Calculated properties

Calculations on HeZnTe [F4̄3m] with HSE06 with spin-orbit coupling yield a HSE06+SOC band gap of 2.27 eV, a split-off energy Δ_0 at the valence-band maximum in HSE06 of 0.957 eV, a HSE06 spin splitting at the valence band maximum of 0.000 meV, a spin splitting at the bottom of the conduction band with the HSE06 hybrid functional of 11 meV, a Rashba parameter at the conduction band minimum (HSE06) of 0.51 eV Å and a uniaxial spin fraction at the CB edge (HSE06) of 50 %. Calculations on Pb₂HfTiO₆ [P4mm] with HSE06 with spin-orbit coupling yield a HSE06+SOC band gap of 3.20 eV, a HSE06 spin splitting at the valence band maximum of 2 meV, an α_R (VBM, HSE06) of 0.10 eV Å, a spin splitting at the bottom of the conduction band with the HSE06 hybrid functional of 19 meV, a Rashba parameter at the conduction band minimum (HSE06) of 0.42 eV Å and a uniaxial spin fraction at the CB edge (HSE06) of 50 %.